First-principles data

compound  symmetry  system  experiment  method  result
NiCdAg₂O₄  P2/c  temperature: 600, bands: hse06, carriers: electrons, doping: 19  -  strained cells' stresses (r²SCAN+U)  input longitudinal modulus for the AMSET calculation 172 GPa
CoAlB₂O₆  P2₁/c  temperature: 300, grain: 20  -  r²SCAN  highest principal lattice thermal conductivity (LTC) at 300 K from an r2SCAN phonon BTE calculation 45.23 W/(m K); Tr(κL)/3 of the isotopically pure material at 300 K (BTE, r2SCAN functional) 42.43 W/(m K); 4ph scattering rate Γ_4ph normalised by the total rate for heat-carrying modes at 300 K (BTE with r2SCAN force constants) 2.0 %; κ-weighted median phonon MFP (r2SCAN, BTE, 300 K) 70.6 nm; phononic thermal conductivity κph parallel to the crystallographic a axis at 300 K from the BTE at the r2SCAN level 36.96 W/(m K); b-axis κl at T = 300 K obtained by solving the BTE with the r²SCAN functional 45.23 W/(m K)
IrCuTe₂  P-3m1  -  -  GGA-PBEsol  electrical resistivity of a square nanowire 8 nm wide at 300 K 51.9 μΩ cm
TiMnSiO₅  P-1  -  -  derived from displacements and Berry phases for the dielectric response (r²SCAN+U)  lowest IR-active phonon frequency 75 cm-1
Pt₂CuSrO₆  Cmmm  -  -  r²SCAN+U  formation energy from the elements -1.26 eV/atom
CaNaSi₄  R-3m  -  -  r²SCAN  net magnetization 0.00 μB per atom
ScSbTe3  Fddd  -  -  HSE  calculated min. direct gap 1.00 eV; ρ_calc 5.56 g cm⁻³; energy relative to competing phases 32 meV per atom
HgVO3  P-1  (10-1) surface  -  r²SCAN  E_surf 0.37 J m-2
AgC2N3  P21/m  -  -  r²SCAN+rVV10  net magnetization 0.00 μB per atom
SnNiSe  P2₁3  (210) surface plane, non-spin-polarized  -  r²SCAN+rVV10  electron work function 4.79 eV
BiSbAsTe₃SI  R3m  -  -  HSE  calculated min. direct gap 0.83 eV
BaLaNb2O3N3  P1  (001) surface  -  r²SCAN  E_surf 1.10 J m-2
ZrPd₆O₈  Fm-3m  -  -  r²SCAN  shear modulus μ 38 GPa; elastic modulus (E) 106 GPa
zinc aluminate (ZnAl₂O₄)  Fd-3m  temperature: 300  thermal conductivity 27.3 W/(m K) (ceramic, 97.0% dense, xenon flash)  Boltzmann equation in PET-MAD, on a structure that the potential relaxed and DFT didn't  proportion of lattice thermal conductivity due to interband phonon tunnelling at 300 K (Boltzmann transport, machine-learned interatomic potential) 3.44 %; 4ph share of the total scattering rate of heat-carrying phonons at 300 K (phonon BTE with an ML potential) 2.5 %; phonon mean free path at which the normalized cumulative κL reaches 0.5 (BTE with an MLFF, T = 300 K) 82.9 nm; MLIP lattice thermal conductivity in the a direction at 300 K from the phonon BTE 25.80 W/(m K); lattice thermal conductivity along the b axis at 300 K from the Boltzmann transport equation with a machine-learning potential 25.80 W/(m K); phonon thermal conductivity along the c axis at 300 K from the BTE with an ML potential 25.80 W/(m K)
MgSr₂TeO₆  C2/m  -  -  HSE  calculated band gap 4.58 eV
AgThLiAs₂  P3m1  -  -  HSEsol  electronic contribution to the dielectric constant 12.46; lowest optical phonon frequency at Γ 81 cm-1; highest Γ-point phonon frequency including LO–TO splitting 372 cm-1
Ag₂GaNbO₁₀As₂  Pna2₁  temperature: 300  -  Boltzmann equation in r²SCAN+rVV10  mean fractional phonon linewidth ⟨Γ/ω⟩ at T = 300 K from vdW-corrected r²SCAN 5.4 %; coherence fraction κC/(κP + κC) at 300 K in vdW-corrected r2SCAN 70 %
SnCdCuCs₄As  Pmma  -  -  HSE  calculated band gap 0.90 eV
Mo₄Ta₂C₃N₃  Imm2  spin-orbit: if heavy  -  the bands' velocities (r²SCAN, with PBEsol's spin-orbit correction)  bare plasma frequency from the r2SCAN functional, after any correction for spin-orbit effects 2.82 eV
lutetium orthophosphate (LuPO₄)  Cmcm  -  LuPO4 (I41/amd): band gap 8.3 eV  HSE  calculated band gap 7.68 eV
Ti₂Li₃O₅  Immm  -  -  r²SCAN+U  V/N 8.7 Å3/atom
V₃AlO₉  C2/c  element: V  -  a learned potential, harmonic, on a structure that the potential relaxed and DFT didn't  frequency of the softest zone-centre optic mode with a machine-learning interatomic potential (negative when imaginary) 34 cm-1; MLIP highest zone-center phonon frequency without the non-analytical correction 1053 cm-1; lowest cell-doubling zone-boundary phonon frequency (MLIP, imaginary modes shown as negative) 13 cm-1; maximum phonon frequency (machine-learning potential) 1071 cm-1
YInN2  P3m1  -  -  HSE  calculated min. direct gap 1.92 eV
La₂BaO₂F₄  I4/mmm  -  -  r²SCAN, at 300 K with vibrations  mean atomic volume at T = 300 K (r²SCAN, lattice vibrations included) 17.46 Å3/atom
titanium trialuminide (TiAl₃)  I4/mmm  (114) surface plane  -  r²SCAN  E_surf 1.76 J m-2
Al₂BC  R3m  non-spin-polarized  -  r²SCAN  ρ_calc 2.95 g cm⁻³; cohesive energy Ec 5.09 eV/atom; D(EF) 0.199 per eV per atom
HgAs₂  P4₃2₁2  (100) surface plane  -  r²SCAN  E_surf 0.40 J m-2
ZrTiRu2Rh2Al2  R3m  temperature: 300  -  Boltzmann equation in r²SCAN  r2SCAN Boltzmann-equation mean phonon linewidth relative to frequency at 300 K 0.40 %; proportion of κL due to wave-like phonon tunnelling at 300 K (Boltzmann equation, r2SCAN) 1.00 %
MoPO₄  Cmcm  -  -  r²SCAN+U  bulk modulus K 117 GPa
Bi₂K₄O  I4/mmm  -  -  r²SCAN  energy width ΔE of the transparent range above the lowest plasmon resonance 0.00 eV; hyperbolic window width ΔE 1.05 eV; chroma C* 16; lightness index L* 80; CIELAB red–green component -3; colour coordinate b* 16
Na₄F  R-3m  -  -  r²SCAN  bulk modulus K 13 GPa
Cu3Au-type Cu₃Pd  -  spin-orbit: if heavy  -  r²SCAN  r2SCAN resistivity of a square wire of width 8 nm at 300 K, including any spin-orbit correction 12.5 μΩ cm